First-principles data

At the WC level, TiNi6Ge in P4/mmm shows a N(E) within ~0.2 eV of EF of 0.433 states/eV per atom.
According to GW (G₀W₀@r2SCAN), CsMg3ZnPAs2 in Pmm2 has a calculated energy gap of 2.05 eV.
At the RPA@r2SCAN level, ZrNiZnSi2 in I-4m2 shows a ΔHf of -0.48 eV/atom.
At the PBEsol level, Ag4 Au1 In1 in Cmmm shows a ΔHf of -0.09 eV/atom.
At the PBEsol level, 1T-VTe2 in P-3m1 (spins ferromagnetic) (remark: doubtful: it includes the strain energy of another functional's geometry) shows a ΔHf of -0.29 eV/atom.
At the LDA level, Ca3 O6 Rh1 in Fm-3m shows a calculated energy gap of 0.00 eV.
At the WC level, Ir2 Ta1 in Fd-3m (in the unit cell of TaCo₂) shows a N(E) within ~0.2 eV of EF of 0.849 states/eV per atom.
At the HSE12s level, Cd1 Pb4 S6 Sn1 in P2/m (remark: doubtful: the gap is so narrow that the bands may be inverted) shows a reciprocal of the direction-averaged inverse hole effective mass of 0.084 mₑ.
According to LDA, YHfIr2 in P4/mmm has a N(E) within ~0.2 eV of EF of 0.686 states/eV per atom and a Fermi-surface average of vF of 4.081 10⁵ m/s.
At the HSE06 level, LuPd5Al2 in I4/mmm shows a calculated energy gap of 0.00 eV.
At the r2SCAN level, CoGa2O6 in Pnnm (spins alternating (001) planes) shows a largest single-site spin moment (m_max) of 0.980 μB and a ΔE vs. the FM-initialized calculation of 61.89 meV per Co atom.
At the MACE-MPA-0 (machine-learned potential) level, K1 O6 Pb1 Ti2 in C2/c (remark: without LO-TO splitting) shows a top zone-centre optical mode of 810 cm⁻¹.